DFT results

We ran HSEsol+SOC on neutral antisite Hg on the Zn sublattice (site 2 of 3) in monoclinic Zn3Hg3SeTe5 (space group Pm) (24-atom cell) and found that its calculated largest energy gap near the Fermi level is 0.289 eV and its calculated highest occupied to lowest unoccupied eigenvalue gap is 0.289 eV.